The {100}-microfaceted close-packed step (A step) on the (111) surface of nickel disilicide (NiSi₂) (cubic fluorite, unreconstructed, terrace termination: full Si-Ni-Si layer, step height: one layer, vicinal plane: (223), terrace width: 15.4 Å, edge: second lowest in PBEsol energy at midpoint μ, least coordinated edge atom: Si (CN 5), Si excess over bulk and terraces: 1 per period, reported atom: Si (CN 8 within 2.80 Å)) was studied in GGA-PBEsol, where its z − z_bulk (z along the outward normal of the vicinal surface) equals 0.08 Å and its average relative bond-length change Δd/d_bulk equals 0.5 %.